Formula; Space group; Theory; Remark; Result
ThNi2; P6/mmm, #191; DFT (r2SCAN); elastically unstable; D_calc 10.7 g/cm³
Cs3KIn2Cl6; C2/m, #12; r²SCAN+rVV10; -; "minimum K–Cl interatomic distance 3.14 Å; minimum In–Cl interatomic distance 3.20 Å; minimum Cs–Cl interatomic distance 3.41 Å"
Sr3LaBi3; P213, #198; r²SCAN+rVV10; -; "La 5d orbital occupancy per atom 2.0; La 4f orbital occupancy per atom 0.2; DOS-weighted average of E − E_VBM over occupied La 4f states -1.04 eV; Bi 6s orbital occupancy per atom 1.8; DOS-weighted average of E − E_VBM over occupied Bi 6s states -10.10 eV; Bi 6p orbital occupancy per atom 4.5"
Hf2PdCu3Al2; P3m1, #156; DFT (r2SCAN); -; formation energy from the elements -0.47 eV atom⁻¹